First-principles data

formula & symmetry & system & method & remark & formation energy of a pair of neighbouring anti-site defects [eV] \\
\hline
CaP & P$\bar{6}$2m & pair of Ca_P and P_Ca antisite defects, charge: 0 & DFT (r2SCAN) & ends as another defect, in which an exchanged atom lies far from the site that it was given & 7.00 \\
Ca$_3$Ni$_3$Si$_2$ & Pnma & pair of Ni_Si and Si_Ni antisite defects, charge: 0 & DFT (r2SCAN) & - & 1.62 \\